We ran HSE06 on Cs$_{3}$Cl$_{2}$Br in No. 71 (under uniaxial strain of -3.6% in the [100] direction, other dimensions fixed) and found that its theoretical band gap is 5.9 eV.
When Ga$_{4}$PAs$_{2}$Sb in No. 25 is calculated with PBEsol, the lattice constant a is 4.041 Å, the lattice constant b is 8.096 Å, the lattice constant c is 5.702 Å, the density is 5.177 g/cm³ and the mean distance to the nearest neighbour is 2.429 Å.
When SrRuO$_{3}$ in No. 12 is calculated with PBE, the lattice constant a is 9.720 Å, the lattice constant b is 5.612 Å, the lattice constant c is 7.902 Å, the density is 5.981 g/cm³, the mean distance to the nearest neighbour is 2.150 Å and the β of the conventional cell is 113.8 °. Experiment gives SrRuO3 (orthorhombic perovskite, Pnma) a density of 6518 kg/m³.
When cotunnite HfO$_{2}$ in No. 62 (-1% (010) biaxial strain) is calculated with PBE, the lowest optical phonon at the zone centre (negative if imaginary) is 77.63 cm⁻¹, the mean electronic relative permittivity is 5.644 and the long-wavelength refractive index (mean over directions) is 2.376. Experiment gives unstrained HfO2 (phase not stated) an electronic permittivity of 4 (from refractive index squared) and a refractive index of 2.08 (at 600 nm, 298 K).
When ScYGaN3 in C2/c is calculated with PBE, the energy of formation is -1.1 eV/atom.
We ran LDA on Pd$_{3}$Pt$_{3}$Si$_{2}$ in No. 47 and found that its volume is 14 Å³/atom.
We ran GFN1-xTB (tight binding) on Al$_{3}$P$_{2}$As in No. 156 (-1.6% (0001) biaxial strain) and found that its energy relative to the unstrained cell is 5.308 meV/atom and its mean in-plane stress, positive in tension is -2.547 GPa.
We ran GFN1-xTB (tight binding) on Al$_{5}$P$_{4}$As in No. 119 and found that its shear modulus (Hill average) is 36.15 GPa, its Young's modulus (Hill average) is 92.35 GPa, its elastic constant C11 is 125.2 GPa, its elastic constant C12 is 28.80 GPa, its elastic constant C13 is 53.37 GPa and its elastic constant C33 is 100.7 GPa.